ZnGa2TeO6 (C2/c) was studied in r²SCAN shifted to the HSE06 gap, where its optical absorption edge at 1 μm⁻¹ (direct transitions only) equals 4.20 eV, its calculated absorption onset relative to the band gap equals 0.04 eV, its optical absorption edge at 10 μm⁻¹ (direct transitions only) equals 4.63 eV, its α_dir(589 nm) equals 0.00 per μm and its ideal solar cell efficiency η (thickness L = 0.5 μm, direct absorption) equals 0.0 %. Ba2Sb2O2Se3 (C2/m) was studied in r²SCAN+rVV10, where its conduction-band effective mass equals 0.42 m₀.